Formula; Space group; Case; Method; E_vac − EF [eV]
Ti3MoIr2; P-3m1; (21-32) surface; r²SCAN; 3.82